Task: estimate the PET-MAD-S 1.6+D3(BJ) (machine-learned potential) result for trigonal ordered InTe₀.₂₅Se₀.₅S₀.₂₅ [P3m1].
Answer: G_Hill 15.03 GPa, Hill Young's modulus EH 38.34 GPa, c11 65.83 GPa, c12 22.33 GPa, c13 12.86 GPa and c33 39.23 GPa

Task: estimate the EAM (force field) result for L10 FeNi (under an applied pressure of 3 GPa) (remark: without LO-TO splitting).
Answer: top zone-centre optical mode 311 1/cm

Task: estimate the DFT-r2SCAN result for α-quartz-type AlO₄P (remark: doubtful).
Answer: harmonic average of the effective mass of holes over crystal directions 3.820 m0

Q: What does DFT-PBEsol give for Sr2HfTiO6 [I4/m] (+1% biaxial strain in the (110) plane)?
A: The E_strain is 2.852 meV/atom and the direction-averaged in-plane stress σip (positive for tension) is 3.745 GPa.

Q: What does DFT (LDA) give for orthorhombic Hf₄Ta₃ [Imm2] (under an applied pressure of 12 GPa)?
A: The maximum first-shell bond length around hafnium is 3.057 angstrom and the relative volume change is -6.931 %.

Task: estimate the DFT (LDA) result for hexagonal FeGeSc [P6̄2m] (+1.6% strain applied along the [0001] axis).
Answer: net spin moment 0.58 μ_B/atom

Task: estimate the DFT-r2SCAN result for Pb2BiNbO6 [Amm2] (-3% biaxial strain in the (010) plane).
Answer: lattice constant a 7.795 angstrom, lattice parameter b 6.586 angstrom, cell parameter along the c axis 6.409 angstrom, mass density 8.199 g/cm3, mean NN distance 2.067 angstrom and min. Nb–1NN distance 1.824 angstrom

Q: What does DFT (LDA) give for rhombohedral ordered In₀.₅Al₀.₅P₀.₅Sb₀.₅ [R3m] (+1% (0001) biaxial strain)?
A: The N(E) within ~0.2 eV of EF is 0.062 states/eV per atom, the E_strain is 1.764 meV/atom and the direction-averaged in-plane stress σip (positive for tension) is 1.109 GPa.